Task: estimate the rSCAN result for dhcp gold (started as P63/mmc) (remark: doubtful).
Answer: Fermi velocity averaged over the Fermi surface 14.11 10⁵ m/s and ΔE vs. FCC 1.83 meV/atom

Q: What does hybrid DFT (HSE06) give for barium aluminum niobate in #225?
A: The computed energy band gap is 4.5 eV.

Task: estimate the DFT-PBEsol result for half-Heusler HfRhAs in #216.
Answer: stiffness matrix element C44 72.98 GPa, Poisson's ratio (Voigt–Reuss–Hill average) 0.338, longitudinal wave speed cL in a polycrystal 4.784 km s⁻¹, transverse sound velocity vt of the polycrystalline aggregate 2.369 km s⁻¹ and Debye temperature from elastic constants 300.8 K

Task: estimate the DFT-PBEsol result for CdZn2In2O6 in #160 (+3% biaxial strain in the (11-20) plane).
Answer: volume per atom 14 Å³ per atom

Q: What does DFT-PBEsol give for SrAl2O4 in C2 (-1.5% biaxial strain in the (010) plane)?
A: The lowest q = 0 optical phonon frequency ν_opt (minus sign if imaginary) is 57.51 cm⁻¹, the ⟨ε∞⟩ is 2.977 and the isotropically averaged refractive index n(λ → ∞) is 1.725.
Measurements on unstrained SrAl2O4 (P21) find a refractive index of 1.663 (at 589 nm, greatest principal value).

Task: estimate the rev-vdW-DF2 result for PdCuZn2 in #123.
Answer: D(E) averaged from about 0.2 eV below to about 0.2 eV above EF 0.370 states/eV per atom and Fermi velocity averaged over the Fermi surface 7.786 10⁵ m/s

Q: What does HSE06+D3(BJ) give for Hf3TaS6TeSe in #8?
A: The formation energy from the elements is -1.5 eV atom⁻¹.

Q: What does r²SCAN+D3(BJ) give for NbSnS2Se2 in #187 (at 1.5 GPa)?
A: The computed energy band gap is 0.0 eV.

Task: estimate the DFT-PBEsol result for Cu2ZnGeTe4 in #82 (+2% uniaxial strain along [100], other dimensions held) (remark: without LO-TO splitting).
Answer: ω_max(Γ) 206 cm⁻¹

Task: estimate the DFT (r2SCAN) result for Cs2HOCl in P21/m.
Answer: d_avg (Cs site to first-shell neighbours) 3.119 Å

Task: estimate the r²SCAN+D3(BJ) result for In4Se3S in R3m (+2% biaxial strain in the (0001) plane).
Answer: computed Eg (direct) 0.559 eV

Q: What does DFT-PBEsol give for Ca2HfZrSbP3 in Pm (at 1 GPa)?
A: The volume per atom is 22 Å³ per atom.